Simulation summary

wurtzite GaN (P6<sub>3</sub>mc), substitutional sodium impurity at the gallium site (Na<sub>Ga</sub>), total spin moment of 3 μB in the +1 charge state and 2 μB in the 0 charge state
functional: hybrid DFT (HSE06)
remark: the spin is unsure; such values missed their lab check
E(q = +1, R<sub>eq</sub> of q = 0) − E(q = +1, R<sub>eq</sub> of q = +1): 0.42 eV
Huang–Rhys factor in charge state +1, starting from the geometry of charge state 0: 10
energy of the effective phonon mode at charge +1, 1D configuration coordinate for the +1/0 transition: 32 meV
E(q = 0, R<sub>eq</sub> of q = +1) − E(q = 0, R<sub>eq</sub> of q = 0): 0.43 eV
Huang–Rhys factor in charge state 0, starting from the geometry of charge state +1: 9.7
energy of the effective phonon mode at charge 0, 1D configuration coordinate for the +1/0 transition: 35 meV

wurtzite ZnO, substitutional palladium impurity at the zinc site (Pd<sub>Zn</sub>), total spin moment of 2 μB in the 0 charge state and 1 μB in the -1 charge state
functional: hybrid DFT (HSE06)
remark: from an extrapolated curve; such values missed their lab check
E(q = -1, R<sub>eq</sub> of q = 0) − E(q = -1, R<sub>eq</sub> of q = -1): 1.00 eV
Huang–Rhys factor in charge state -1, starting from the geometry of charge state 0: 47